Relaxed structures from a DFT study of these cases:
- a regular C-C bond with added N near the interface of SiO2 on the polar faces of 4H-SiC (model 4)
- a regular C-C bond near the interface of SiO2 on the polar faces of 4H-SiC (model 4)

They can include metastable forms and reference structures, such as a clean host or a free molecule. Learned potentials proposed many of the starting structures, and made any amorphous part.

A periodic cell (C92H8NO62Si118, net moment 1 μB), relaxed in HSE06:
281
Lattice="11.0972 0 0 -0.4268 11.089 0 -0.2095 -0.4619 25.8273" pbc="T T T"
C 10.216 9.209 0.568
C 1.646 0.389 0.731
C 9.739 1.12 0.733
C 6.709 1.913 0.698
C 0.763 3.326 0.727
C 8.885 4.12 0.658
C 7.176 9.957 0.681
C 3.771 2.569 0.848
C 5.923 4.709 0.82
C 2.947 5.529 0.797
C -0.038 6.277 0.779
C 8.049 7.025 0.806
C 5.071 7.731 0.843
C 2.187 8.559 0.776
C 4.181 10.661 0.761
Si 6.318 0.146 1.267
Si 8.45 2.369 1.308
Si 1.685 6.786 1.324
Si 9.773 7.516 1.324
Si 0.807 9.742 1.326
Si 8.92 10.454 1.266
Si 3.351 0.837 1.395
Si 0.352 1.604 1.361
Si 2.48 3.812 1.374
Si 10.595 4.566 1.356
Si 7.628 5.299 1.39
Si 4.648 5.999 1.378
Si 6.773 8.235 1.394
Si 5.447 3.051 1.533
Si 3.844 8.967 1.533
C 6.355 0.123 3.203
C 0.368 1.594 3.247
C 8.473 2.345 3.22
C 10.608 4.552 3.248
C 1.67 6.785 3.235
C 9.771 7.519 3.228
C 0.801 9.721 3.228
C 8.916 10.456 3.188
C 3.36 0.842 3.281
C 2.495 3.807 3.271
C 7.629 5.287 3.277
C 4.661 6.011 3.277
C 6.781 8.252 3.275
C 5.482 3.054 3.365
C 3.815 8.982 3.364
Si 9.754 1.099 3.846
Si 1.647 0.359 3.878
Si 6.785 1.827 3.895
Si 3.764 2.568 3.925
Si 0.789 3.318 3.882
Si 8.909 4.055 3.882
Si 5.929 4.791 3.923
Si 2.938 5.536 3.877
Si -0.047 6.285 3.855
Si 8.068 7.019 3.878
Si 5.091 7.737 3.922
Si 2.082 8.494 3.893
Si 10.189 9.235 3.855
Si 7.208 9.981 3.852
Si 4.236 10.724 3.905
C 9.758 1.098 5.745
C -0.05 6.276 5.746
C 10.19 9.238 5.744
C 7.207 9.98 5.748
C 1.654 0.363 5.766
C 6.785 1.829 5.784
C 3.783 2.571 5.798
C 0.795 3.312 5.767
C 8.913 4.048 5.767
C 5.931 4.79 5.796
C 2.938 5.533 5.763
C 8.062 7.013 5.762
C 5.081 7.747 5.791
C 2.079 8.496 5.771
C 4.232 10.721 5.786
Si 8.064 0.603 6.405
Si 5.075 1.348 6.43
Si 2.079 2.091 6.415
Si 10.19 2.817 6.403
Si 7.213 3.555 6.414
Si 4.216 4.297 6.408
Si 1.227 5.04 6.382
Si 9.34 5.776 6.384
Si 6.356 6.516 6.408
Si 3.365 7.258 6.396
Si 0.369 8.003 6.383
Si 8.483 8.745 6.379
Si 5.508 9.481 6.406
Si 2.516 10.224 6.394
Si 10.614 10.963 6.382
C -0.05 -0.12 8.271
C 8.065 0.602 8.299
C 5.078 1.343 8.331
C 2.091 2.101 8.309
C 10.195 2.815 8.306
C 7.216 3.553 8.307
C 4.223 4.29 8.293
C 1.228 5.038 8.265
C 9.334 5.773 8.271
C 6.345 6.514 8.286
C 3.364 7.253 8.28
C 0.369 8.003 8.272
C 8.479 8.743 8.267
C 5.508 9.478 8.301
C 2.519 10.224 8.28
Si 1.663 0.373 8.893
Si 9.765 1.089 8.936
Si 6.793 1.831 8.943
Si 0.802 3.33 8.932
Si 8.924 4.053 8.931
Si 5.929 4.786 8.909
Si 2.936 5.518 8.889
Si -0.054 6.265 8.876
Si 8.049 7.012 8.878
Si 5.069 7.751 8.911
Si 2.087 8.495 8.881
Si 10.184 9.247 8.879
Si 7.216 9.972 8.93
Si 4.223 10.697 8.937
Si 3.802 2.578 8.96
C -0.054 6.266 10.744
C 8.043 7.015 10.74
C 10.185 9.253 10.75
C 1.671 0.382 10.759
C 9.765 1.083 10.838
C 6.804 1.825 10.832
C 0.802 3.338 10.829
C 8.927 4.06 10.832
C 5.927 4.785 10.784
C 2.935 5.503 10.755
C 5.066 7.746 10.799
C 2.084 8.492 10.751
C 7.215 9.973 10.829
C 4.224 10.678 10.838
C 3.826 2.572 10.887
Si 1.66 6.755 11.329
Si 9.762 7.514 11.305
Si 0.804 9.743 11.338
Si 3.375 0.83 11.44
Si 0.381 1.6 11.414
Si 7.629 5.299 11.405
Si 4.63 6.009 11.379
Si 6.782 8.246 11.415
Si 6.358 0.108 11.472
Si 8.51 2.336 11.486
Si 5.563 3.071 11.476
Si 2.518 3.796 11.482
Si 10.623 4.585 11.489
Si 3.767 8.941 11.464
Si 8.92 10.439 11.504
C 9.745 7.52 13.115
N 5.867 3.159 13.2
C 4.611 5.963 13.244
C 1.659 6.761 13.157
C 0.787 9.759 13.172
C 3.34 0.673 13.346
C 0.382 1.608 13.271
C 7.612 5.341 13.281
C 6.782 8.251 13.305
C 6.338 0.141 13.376
C 8.548 2.343 13.404
C 2.421 3.877 13.388
C 3.749 8.863 13.422
C 10.596 4.642 13.475
C 8.921 10.406 13.521
Si 5.915 4.781 13.838
Si 8.122 7.042 13.809
Si 1.593 0.321 13.875
Si 2.878 5.594 13.867
Si -0.018 6.495 13.907
Si 5.112 7.644 13.9
Si 1.872 8.436 13.91
Si 10.324 9.085 13.92
Si 9.807 1.089 13.987
Si 6.82 1.892 13.959
Si 0.744 3.329 13.98
Si 8.863 4.136 13.994
Si 4.218 10.583 13.961
C 3.611 1.815 14.146
Si 7.14 9.946 14.05
C 3.293 3.058 14.315
C 0.361 8.014 15.136
H 3.663 3.542 15.21
O 8.467 6.998 15.42
O 1.437 0.41 15.514
O 5.703 4.859 15.465
O 2.809 5.63 15.504
O 5.405 7.455 15.513
O 10.023 1.151 15.626
O 6.897 1.992 15.589
O 0.74 3.033 15.614
O 8.632 4.362 15.621
O 4.233 10.492 15.593
O 6.78 9.857 15.681
Si 0.423 1.523 16.164
H 0.356 8.062 16.217
Si 8.494 5.754 16.463
Si 5.647 6.157 16.465
Si 5.454 10.169 16.604
Si 2.913 5.563 17.113
Si 6.689 1.866 17.187
O 7.075 5.992 17.259
O 9.82 5.756 17.375
O 6.189 0.378 17.495
O 4.366 6.244 17.46
O 5.506 2.891 17.555
O 1.472 6.163 17.565
O 0.553 1.45 17.748
O 3.182 4.14 17.844
O 4.905 9.183 17.788
O 7.972 2.001 18.187
Si -0.012 6.237 18.235
Si 4.443 3.455 18.621
O -0.369 7.782 18.581
O 10.486 10.395 19.146
Si 0.224 0.887 19.217
Si 4.572 9.635 19.322
O 3.718 2.303 19.442
O 3.92 -0.252 19.451
O 0.054 5.263 19.546
Si -0.033 8.968 19.625
Si 8.469 1.97 19.747
O 5.361 4.326 19.659
O 10.09 1.788 19.778
O 1.568 9.011 19.766
O 5.935 10.034 20.031
O 1.572 0.959 20.112
Si 3.192 0.993 20.173
O 4.014 8.386 20.198
O 7.891 3.383 20.336
O 2.256 6.478 20.252
Si 2.518 8.034 20.633
O 7.949 0.773 20.728
Si 6.423 3.907 20.823
Si 1.079 5.471 20.761
O 8.232 9.285 20.955
O 10.559 8.514 21.094
Si 7.053 10.364 21.103
O 1.786 4.167 21.412
O 5.798 2.624 21.574
O 3.643 1.12 21.737
O 8.576 6.765 21.741
O 6.55 5.157 21.839
Si 9.143 8.277 21.811
O 0.38 6.196 22.027
O 2.135 8.219 22.211
Si 4.571 2.192 22.506
O 6.542 10.083 22.621
Si 7.481 6.11 22.743
O 3.788 3.542 22.932
Si 2.431 4.378 22.901
Si 1.374 7.031 23.027
O 2.586 5.955 23.307
O 6.627 7.383 23.37
O 9.189 8.579 23.416
Si 6.24 8.947 23.744
O 5.2 1.579 23.876
O 8.213 5.171 23.888
O 4.636 9.034 23.972
O 0.974 1.424 24.134
O 7.655 2.549 24.071
O 10.122 3.273 24.112
O 1.485 3.906 24.094
O -0.014 10.059 24.097
O 2.969 -0.343 24.169
O 0.326 7.47 24.179
Si 10.375 8.682 24.526
Si 8.647 3.738 24.59
Si 1.471 0.004 24.704
Si 0.469 2.846 24.708
Si 6.267 2.284 24.872
Si 3.462 9.624 24.9
O 7.031 9.446 25.069
O 5.746 3.838 25.247
O 2.449 8.333 25.232
H 9.541 0.671 25.462
H 2.769 5.074 25.534
H -0.247 5.803 25.512
H 7.801 6.555 25.543
H 3.629 2.117 25.583
H 4.8 7.279 25.579

A periodic cell (C92H8NO62Si118, charge -1), relaxed in HSE06:
281
Lattice="11.0972 0 0 -0.4268 11.089 0 -0.2095 -0.4619 25.8273" pbc="T T T"
C 10.217 9.212 0.56
C 1.647 0.393 0.725
C 9.738 1.123 0.727
C 6.71 1.918 0.693
C 0.763 3.33 0.721
C 8.885 4.123 0.655
C 7.177 9.959 0.682
C 3.77 2.574 0.841
C 5.923 4.714 0.814
C 2.946 5.534 0.789
C -0.04 6.282 0.772
C 8.047 7.031 0.802
C 5.072 7.736 0.839
C 2.188 8.564 0.771
C 4.182 10.665 0.757
Si 6.319 0.15 1.267
Si 8.45 2.373 1.307
Si 1.683 6.791 1.32
Si 9.771 7.521 1.322
Si 0.806 9.745 1.323
Si 8.921 10.457 1.265
Si 3.351 0.841 1.391
Si 0.351 1.608 1.357
Si 2.48 3.817 1.369
Si 10.595 4.571 1.353
Si 7.627 5.305 1.387
Si 4.646 6.004 1.375
Si 6.772 8.239 1.397
Si 5.446 3.057 1.529
Si 3.843 8.971 1.531
C 6.353 0.129 3.199
C 0.365 1.6 3.239
C 8.472 2.35 3.215
C 10.604 4.559 3.241
C 1.665 6.792 3.227
C 9.766 7.526 3.224
C 0.796 9.726 3.22
C 8.914 10.461 3.184
C 3.357 0.847 3.274
C 2.492 3.813 3.262
C 7.625 5.295 3.27
C 4.658 6.017 3.271
C 6.778 8.257 3.274
C 5.479 3.06 3.358
C 3.812 8.987 3.359
Si 9.751 1.104 3.846
Si 1.643 0.363 3.874
Si 6.782 1.833 3.894
Si 3.761 2.574 3.92
Si 0.784 3.325 3.877
Si 8.904 4.063 3.88
Si 5.927 4.798 3.921
Si 2.934 5.543 3.873
Si -0.051 6.293 3.854
Si 8.064 7.025 3.882
Si 5.089 7.742 3.923
Si 2.077 8.501 3.892
Si 10.185 9.241 3.857
Si 7.206 9.987 3.855
Si 4.233 10.728 3.904
C 9.752 1.103 5.738
C -0.058 6.286 5.739
C 10.184 9.246 5.743
C 7.203 9.986 5.747
C 1.647 0.368 5.755
C 6.782 1.837 5.776
C 3.777 2.579 5.785
C 0.785 3.322 5.753
C 8.904 4.057 5.759
C 5.926 4.799 5.787
C 2.931 5.544 5.751
C 8.056 7.02 5.763
C 5.078 7.754 5.787
C 2.072 8.506 5.764
C 4.227 10.726 5.778
Si 8.058 0.61 6.409
Si 5.071 1.355 6.423
Si 2.067 2.097 6.401
Si 10.179 2.824 6.396
Si 7.205 3.563 6.415
Si 4.21 4.308 6.398
Si 1.219 5.05 6.376
Si 9.335 5.783 6.388
Si 6.349 6.522 6.415
Si 3.359 7.27 6.392
Si 0.364 8.01 6.388
Si 8.479 8.75 6.388
Si 5.503 9.488 6.41
Si 2.51 10.233 6.395
Si 10.61 10.97 6.387
C 1.218 5.049 8.249
C -0.055 -0.111 8.275
C 8.056 0.609 8.299
C 5.071 1.352 8.309
C 2.071 2.109 8.277
C 10.175 2.822 8.286
C 7.204 3.562 8.305
C 4.212 4.304 8.269
C 9.327 5.781 8.271
C 6.335 6.518 8.292
C 3.358 7.272 8.265
C 0.363 8.012 8.272
C 8.476 8.748 8.275
C 5.503 9.487 8.3
C 2.514 10.237 8.277
Si 1.662 0.39 8.899
Si 9.756 1.099 8.94
Si 6.779 1.84 8.947
Si 3.78 2.59 8.919
Si 0.781 3.336 8.91
Si 8.913 4.06 8.936
Si 5.91 4.786 8.919
Si 2.929 5.537 8.876
Si -0.059 6.272 8.885
Si 8.042 7.013 8.892
Si 5.059 7.761 8.918
Si 2.081 8.508 8.888
Si 10.184 9.256 8.895
Si 7.211 9.978 8.937
Si 4.219 10.712 8.94
C 2.93 5.533 10.717
C -0.058 6.275 10.748
C 1.676 0.406 10.764
C 9.753 1.093 10.838
C 6.783 1.836 10.836
C 3.773 2.595 10.787
C 0.765 3.343 10.774
C 8.912 4.069 10.831
C 5.9 4.773 10.798
C 8.033 7.01 10.754
C 5.057 7.759 10.802
C 2.079 8.511 10.752
C 10.191 9.264 10.765
C 7.217 9.976 10.832
C 4.223 10.702 10.836
Si 1.661 6.765 11.343
Si 9.76 7.52 11.319
Si 3.389 0.89 11.442
Si 0.377 1.626 11.408
Si 2.466 3.834 11.449
Si 7.598 5.283 11.415
Si 4.606 6.017 11.386
Si 6.774 8.248 11.422
Si 0.819 9.773 11.359
Si 6.363 0.109 11.481
Si 8.492 2.348 11.484
Si 5.459 3.039 11.456
Si 10.62 4.589 11.503
Si 3.759 8.968 11.466
Si 8.921 10.45 11.513
C 9.732 7.542 13.129
C 2.339 3.939 13.213
C 4.572 6.007 13.249
C 1.661 6.806 13.17
C 0.854 9.861 13.195
C 0.376 1.646 13.258
C 7.525 5.273 13.293
C 6.775 8.237 13.309
C 6.381 0.093 13.386
C 3.497 0.935 13.355
C 8.51 2.358 13.399
C 5.405 2.931 13.377
C 3.741 8.929 13.417
C 10.562 4.656 13.492
C 8.935 10.423 13.528
Si 2.846 5.512 13.828
Si 8.092 7.011 13.802
Si 1.708 0.476 13.877
Si 0.813 3.371 13.931
Si 5.774 4.748 13.883
Si -0.015 6.515 13.907
Si 5.081 7.675 13.898
Si 1.884 8.475 13.912
Si 10.358 9.134 13.916
Si 9.821 1.116 13.983
Si 6.825 1.823 14.007
C 4.192 2.163 14.031
Si 8.835 4.135 14.01
Si 4.229 10.651 13.962
Si 7.166 9.919 14.058
C 0.369 8.05 15.134
N 3.954 2.277 15.272
O 8.434 6.977 15.414
O 1.484 0.48 15.511
O 5.624 4.893 15.518
O 2.793 5.527 15.48
O 5.37 7.5 15.519
O 10.058 1.205 15.618
O 7.008 1.9 15.64
O 0.797 3.083 15.585
O 8.577 4.354 15.643
O 4.266 10.478 15.593
H 4.499 3.023 15.687
O 6.817 9.844 15.697
Si 0.466 1.59 16.142
H 0.347 8.114 16.215
Si 8.442 5.751 16.471
Si 5.592 6.212 16.483
Si 5.478 10.148 16.602
Si 2.896 5.504 17.075
Si 6.759 1.806 17.225
O 7.027 6.033 17.271
O 9.761 5.757 17.401
O 6.206 0.339 17.534
O 1.44 6.071 17.547
O 4.294 6.285 17.456
O 5.631 2.887 17.619
O 0.547 1.499 17.74
O 3.247 4.112 17.842
O 4.934 9.153 17.791
O 8.045 1.922 18.223
Si -0.032 6.213 18.216
Si 4.503 3.442 18.622
O -0.339 7.774 18.555
O 10.521 10.398 19.118
Si 0.255 0.895 19.194
Si 4.594 9.616 19.314
O 3.94 -0.274 19.445
O 3.789 2.286 19.449
O 0.025 5.268 19.554
Si -0.012 8.964 19.595
O 5.385 4.334 19.68
O 10.133 1.77 19.829
Si 8.514 1.945 19.78
O 1.586 9.009 19.756
O 5.944 10.029 20.045
O 1.61 0.96 20.083
Si 3.227 0.98 20.156
O 2.249 6.473 20.243
O 4.03 8.372 20.199
O 7.917 3.364 20.346
Si 2.53 8.026 20.621
O 7.977 0.762 20.77
Si 6.449 3.896 20.828
Si 1.068 5.473 20.751
O 8.238 9.269 20.949
O 10.569 8.508 21.064
Si 7.066 10.352 21.111
O 1.776 4.166 21.401
O 5.819 2.616 21.584
O 3.663 1.102 21.729
O 8.592 6.757 21.739
Si 9.162 8.269 21.796
O 6.576 5.142 21.851
O 0.381 6.196 22.027
O 2.145 8.214 22.201
Si 4.579 2.184 22.496
O 6.558 10.072 22.629
Si 7.499 6.107 22.745
O 3.784 3.532 22.911
Si 2.431 4.373 22.886
Si 1.383 7.029 23.019
O 2.593 5.949 23.296
O 6.638 7.375 23.372
O 9.207 8.576 23.401
Si 6.248 8.938 23.747
O 5.2 1.58 23.876
O 8.232 5.176 23.895
O 4.643 9.031 23.972
O 0.979 1.425 24.129
O 7.656 2.555 24.068
O 10.124 3.268 24.108
O 1.488 3.904 24.084
O -0.007 10.06 24.09
O 2.974 -0.343 24.164
O 0.339 7.472 24.175
Si 10.384 8.682 24.52
Si 8.653 3.738 24.592
Si 1.477 0.005 24.7
Si 0.473 2.846 24.703
Si 6.268 2.288 24.869
Si 3.468 9.625 24.898
O 7.038 9.437 25.071
O 5.745 3.843 25.24
O 2.454 8.335 25.227
H 9.538 0.673 25.456
H 2.768 5.08 25.526
H -0.251 5.809 25.506
H 7.797 6.565 25.539
H 3.629 2.121 25.576
H 4.803 7.284 25.575

A periodic cell (C92H8NO62Si118, charge -1), relaxed in HSE06:
281
Lattice="11.0972 0 0 -0.4268 11.089 0 -0.2095 -0.4619 25.8273" pbc="T T T"
C 10.212 9.207 0.566
C 1.643 0.387 0.728
C 9.735 1.118 0.731
C 6.706 1.912 0.695
C 0.759 3.325 0.724
C 8.882 4.118 0.657
C 7.174 9.955 0.687
C 3.767 2.568 0.844
C 5.92 4.708 0.817
C 2.944 5.527 0.793
C -0.043 6.276 0.776
C 8.045 7.025 0.805
C 5.069 7.73 0.84
C 2.184 8.558 0.772
C 4.178 10.659 0.758
Si 6.315 0.145 1.269
Si 8.447 2.368 1.308
Si 1.681 6.785 1.323
Si 9.769 7.514 1.325
Si 0.804 9.74 1.326
Si 8.917 10.452 1.269
Si 3.347 0.836 1.394
Si 0.348 1.603 1.36
Si 2.477 3.811 1.373
Si 10.592 4.565 1.356
Si 7.624 5.298 1.391
Si 4.644 5.998 1.378
Si 6.77 8.233 1.399
Si 5.443 3.051 1.532
Si 3.841 8.965 1.532
C 6.351 0.124 3.2
C 0.364 1.594 3.243
C 8.47 2.345 3.216
C 10.604 4.551 3.245
C 1.665 6.785 3.231
C 9.766 7.518 3.226
C 0.797 9.72 3.224
C 8.913 10.456 3.187
C 3.356 0.841 3.276
C 2.491 3.807 3.266
C 7.625 5.287 3.274
C 4.657 6.01 3.274
C 6.777 8.251 3.275
C 5.477 3.054 3.361
C 3.811 8.981 3.36
Si 9.75 1.1 3.847
Si 1.643 0.359 3.878
Si 6.78 1.827 3.896
Si 3.76 2.568 3.924
Si 0.784 3.318 3.883
Si 8.905 4.055 3.884
Si 5.925 4.792 3.924
Si 2.934 5.536 3.878
Si -0.051 6.285 3.858
Si 8.063 7.018 3.881
Si 5.086 7.736 3.924
Si 2.077 8.493 3.895
Si 10.185 9.234 3.856
Si 7.204 9.981 3.854
Si 4.232 10.723 3.905
C 9.752 1.1 5.739
C -0.055 6.277 5.744
C 10.185 9.237 5.739
C 7.202 9.981 5.743
C 1.648 0.363 5.759
C 6.781 1.831 5.778
C 3.778 2.572 5.791
C 0.79 3.314 5.762
C 8.909 4.049 5.764
C 5.927 4.792 5.792
C 2.933 5.534 5.759
C 8.058 7.013 5.76
C 5.075 7.747 5.788
C 2.074 8.495 5.767
C 4.227 10.721 5.779
Si 8.058 0.604 6.406
Si 5.071 1.349 6.428
Si 2.074 2.092 6.413
Si 10.186 2.818 6.406
Si 7.209 3.557 6.417
Si 4.212 4.299 6.408
Si 1.223 5.04 6.386
Si 9.336 5.777 6.389
Si 6.35 6.519 6.412
Si 3.36 7.257 6.401
Si 0.365 8.003 6.388
Si 8.477 8.746 6.381
Si 5.502 9.481 6.407
Si 2.511 10.223 6.394
Si 10.606 10.962 6.379
C -0.063 -0.12 8.257
C 8.057 0.604 8.293
C 5.075 1.343 8.317
C 2.086 2.102 8.297
C 10.192 2.817 8.304
C 7.212 3.557 8.304
C 4.22 4.294 8.284
C 1.225 5.039 8.264
C 9.33 5.776 8.272
C 6.339 6.521 8.284
C 3.359 7.253 8.281
C 0.364 8.005 8.271
C 8.471 8.746 8.263
C 5.501 9.479 8.294
C 2.512 10.224 8.272
Si 1.649 0.371 8.88
Si 9.756 1.09 8.938
Si 6.786 1.832 8.944
Si 0.801 3.329 8.937
Si 8.92 4.054 8.938
Si 5.924 4.793 8.91
Si 2.934 5.516 8.9
Si -0.056 6.266 8.884
Si 8.043 7.016 8.883
Si 5.061 7.757 8.923
Si 2.084 8.496 8.892
Si 10.175 9.249 8.88
Si 7.206 9.975 8.935
Si 4.217 10.699 8.938
Si 3.801 2.58 8.952
C 1.646 0.379 10.725
C -0.053 6.267 10.747
C 8.038 7.022 10.739
C 10.172 9.255 10.743
C 9.75 1.085 10.832
C 6.797 1.829 10.824
C 0.805 3.336 10.829
C 8.926 4.062 10.833
C 5.925 4.798 10.777
C 2.934 5.496 10.762
C 5.054 7.758 10.806
C 2.082 8.493 10.755
C 7.202 9.98 10.828
C 4.214 10.688 10.818
C 3.83 2.573 10.852
Si 1.665 6.753 11.342
Si 9.759 7.517 11.307
Si 0.795 9.744 11.33
Si 3.348 0.835 11.415
Si 0.368 1.597 11.41
Si 7.629 5.305 11.406
Si 4.626 6.02 11.389
Si 6.77 8.254 11.423
Si 6.335 0.116 11.48
Si 8.496 2.338 11.496
Si 5.559 3.081 11.463
Si 2.532 3.771 11.496
Si 10.629 4.583 11.497
Si 3.76 8.971 11.505
Si 8.906 10.442 11.508
C 9.75 7.52 13.115
C 3.252 0.704 13.237
N 5.899 3.203 13.164
C 1.681 6.736 13.17
C 0.775 9.752 13.156
C 0.339 1.605 13.262
C 7.631 5.357 13.279
C 4.614 5.98 13.252
C 6.771 8.259 13.309
C 6.322 0.166 13.375
C 8.524 2.351 13.411
C 2.489 3.771 13.413
C 10.621 4.633 13.478
C 3.749 8.935 13.453
C 8.902 10.408 13.518
Si 1.584 0.334 13.829
Si 5.93 4.807 13.824
Si 8.122 7.059 13.807
Si 2.895 5.529 13.868
Si -0.004 6.497 13.907
Si 5.08 7.689 13.911
Si 1.899 8.447 13.898
Si 10.325 9.089 13.916
Si 9.781 1.094 13.986
Si 6.772 1.905 13.967
Si 0.778 3.303 13.976
Si 8.875 4.136 13.989
Si 7.108 9.963 14.045
Si 4.148 10.818 14.048
C 3.85 1.677 14.207
C 3.438 2.937 14.309
H 3.874 3.513 15.116
C 0.37 8.022 15.127
O 8.463 7.015 15.422
O 1.431 0.391 15.478
O 5.744 4.877 15.456
O 2.814 5.58 15.508
O 5.399 7.471 15.524
O 10.019 1.147 15.627
O 6.921 2.012 15.599
O 0.756 3.014 15.613
O 8.651 4.378 15.619
O 4.184 10.384 15.644
O 6.774 9.873 15.684
Si 0.433 1.501 16.139
H 0.375 8.074 16.208
Si 8.498 5.767 16.456
Si 5.66 6.168 16.457
Si 5.439 10.148 16.607
Si 2.922 5.542 17.107
Si 6.676 1.858 17.18
O 7.085 6.006 17.266
O 9.823 5.772 17.376
O 6.157 0.378 17.487
O 4.377 6.219 17.456
O 5.517 2.907 17.568
O 1.487 6.166 17.566
O 0.569 1.419 17.73
O 4.955 9.162 17.831
O 3.169 4.139 17.886
O 7.955 1.975 18.2
Si 0.001 6.244 18.222
Si 4.448 3.458 18.627
O -0.351 7.788 18.586
Si 0.231 0.889 19.201
O 10.487 10.396 19.165
Si 4.582 9.642 19.336
O 3.909 -0.26 19.445
O 3.744 2.299 19.46
O 0.065 5.273 19.54
Si -0.026 8.97 19.632
Si 8.477 1.966 19.743
O 5.361 4.328 19.676
O 10.1 1.799 19.759
O 1.572 9.017 19.79
O 1.575 0.97 20.107
O 5.915 10.088 20.075
Si 3.195 0.989 20.168
O 4.026 8.4 20.23
O 7.897 3.379 20.341
O 2.271 6.485 20.266
Si 2.529 8.041 20.648
O 7.992 0.776 20.755
Si 6.428 3.9 20.825
Si 1.088 5.477 20.754
O 8.213 9.267 20.956
O 10.554 8.514 21.099
Si 7.063 10.376 21.121
O 1.789 4.169 21.407
O 5.807 2.615 21.582
O 3.644 1.108 21.738
O 8.579 6.756 21.746
O 6.553 5.147 21.849
Si 9.139 8.272 21.811
O 0.385 6.195 22.025
O 2.139 8.219 22.228
Si 4.571 2.184 22.501
O 6.564 10.093 22.644
Si 7.481 6.106 22.747
O 3.787 3.535 22.927
Si 2.431 4.373 22.896
Si 1.374 7.026 23.03
O 2.585 5.948 23.313
O 6.627 7.381 23.37
O 9.186 8.576 23.416
Si 6.245 8.947 23.749
O 5.197 1.575 23.877
O 8.214 5.171 23.895
O 4.639 9.037 23.971
O 0.965 1.418 24.132
O 7.653 2.548 24.07
O 10.119 3.271 24.111
O 1.483 3.896 24.087
O -0.014 10.052 24.094
O 2.966 -0.344 24.168
O 0.321 7.463 24.181
Si 10.372 8.677 24.527
Si 8.645 3.736 24.593
Si 1.468 0 24.703
Si 0.466 2.841 24.706
Si 6.264 2.282 24.871
Si 3.462 9.623 24.898
O 7.034 9.435 25.077
O 5.743 3.837 25.243
O 2.447 8.331 25.227
H 9.536 0.668 25.46
H 2.766 5.073 25.53
H -0.253 5.801 25.51
H 7.796 6.557 25.543
H 3.625 2.116 25.579
H 4.8 7.278 25.576
